According to HSE06 hybrid DFT, near-interface oxygen vacancy in a-La2O3/a-HfO2 (a-La2O3 side, 1.5 Å from interface 2, local coordination 1 Hf + 2 La) (remark: one site in one model; shallow levels aren't counted; a lower structure may be missing) has an equilibrium trap charge state with E_F at E_v of a-La2O3 of 2 e and a most stable charge state when E_F lies at the CBM of a-La2O3 of 0.00 e.

According to HSE06 hybrid DFT, near-interface oxygen vacancy in a-La2O3/a-SiO2 (6.0 Å into the a-SiO2 from interface 1) (remark: one site in one model; shallow levels aren't counted) has an equilibrium trap charge state with E_F at E_v of a-La2O3 of 2 e and a most stable charge state when E_F lies at the CBM of a-La2O3 of 0.00 e.